[WC] intermetallic Fe₂Co₂Pd₃Ni [P2/m], (001)-plane biaxial strain: +1.6%, cell clamped out of plane: theoretical band gap = 0.00 eV